Computed values

reaction Al(dmap)I* → Al(dmap)* + I* on Al/Cu-terminated θ-CuAl2(101), dmap: 1-dimethylamino-2-propoxide
functional: rev-vdW-DF2
Al-I distance in the transition state (breaking bond): 3.40 Å
magnitude of the transition state's imaginary frequency (rigid slab): 49 cm-1
net Bader charge on the adsorbate in the transition state: -0.20 e
zero-point correction to the forward barrier: -0.02 eV